DFT results

vapor-phase conversion of RhCl(PF3)2 and Si2H6 into RhH(PF3)2 and SiH3SiH2Cl by exchange of ligands | ωB97M-V//ωB97X-D3(BJ) (remark: not checked against measurements) | enthalpy of reaction at 298 K 5.1 kJ mol⁻¹ | Gibbs free energy of the products relative to the reactants at 100 °C and 1 bar -2.8 kJ mol⁻¹ | Gibbs free energy of the products relative to the reactants at 200 °C and 1 bar -5.2 kJ mol⁻¹ | Gibbs free energy of the products relative to the reactants at 300 °C and 1 bar -7.8 kJ mol⁻¹ | Gibbs free energy of the products relative to the reactants at 400 °C and 1 bar -10.3 kJ mol⁻¹
quartz (SiO2) (space group P3221), tin–lithium defect pair (Sn_Si–Li_i), charge +1, atom: O with 1 Si at 1.63 Å, 1 Li at 1.96 Å and 1 Sn at 1.96 Å, 2.0 Å from the defect | r2SCAN | ground-state partial charge on oxygen from Bader analysis -1.47 e | shift in the QTAIM atomic charge of O from its value in the defect-free crystal 0.15 e
an isolated pair of neutral H and Sn atoms, lowest electronic state found, spin-unrestricted | scalar-relativistic Hartree-Fock (remark: unlike r2SCAN's) | twice the total spin projection (2S_z) at 0.9 Å 3
Σ83 (992)[1-10] symmetric tilt grain boundary in bcc W | r2SCAN (remark: not checked against measurements) | Griffith work of fracture to the crystal's plain, relaxed surfaces 5.03 J/m^2 | work of separation of the perfect crystal along the grain boundary planes 7.48 J/m^2
amorphous In-Ga-Zn oxide (In:Ga:Zn = 1:3:6), In atom (bonded to 5 O at 2.11 to 2.24 Å), defect-free, quenched sample 3 | HSE06 on r²SCAN geometries (remark: such values missed their lab check, which had only other elements; a learned potential made the glass; the sign means little, as η is near 1) | C_Q (e²qQ/h) of ¹¹⁵In -175 MHz
the gas-phase addition Nb((CH3)3CN)(N(CH3)2)3 + SiH4 → NbH(SiH3NC(CH3)3)(N(CH3)2)3 | PW6B95-D3(BJ)//ωB97X-D3(BJ) (remark: not checked against measurements) | enthalpy of reaction at 298 K -9.7 kJ mol⁻¹
amorphous InGaZnO4 with 6.9 OH per 100 Å² of surface, reaction O-H* + Ru(EtCp)2 → O-Ru(EtCp)* + EtCpH (Ru(EtCp)2 = bis(ethylcyclopentadienyl)ruthenium) at a full inhibitor layer of butanethiol (bound by BuSH + OH* → C4H9S* + H2O; 5.2 per nm²), less one molecule per cell,, surface cell area 1.16 nm², p = 10 Pa | transition-state theory on optB88-vdW//r²SCAN+rVV10 (remark: not checked against measurements; a higher saddle may lie on the way; a lower path may exist; a spectator ligand has slipped on or left its metal; one patch of a glass that a learned potential made; the reference layer relaxed to a lower form; the slab has a lower form; with estimated vibrations) | lg(r_net / s⁻¹) per site, competing pathways excluded, T = 150 °C -38.0 | lg(r_net / s⁻¹) per site, competing pathways excluded, T = 250 °C -31.1 | lg(r_net / s⁻¹) per site, competing pathways excluded, T = 350 °C -26.3
rutile (TiO2), titanium-site vacancy (VTi), charge -1, spin 1/2, about C1 symmetry, nucleus: O with 3 Ti at 1.89 to 2.03 Å, 2.46 Å from the atom with the most spin | DD-PBE0 on HSE06 geometries (remark: this charge is never the stable one; the state is in doubt; the sign means little, as η is near 1) | ¹⁷O quadrupolar coupling constant CQ -1.58 MHz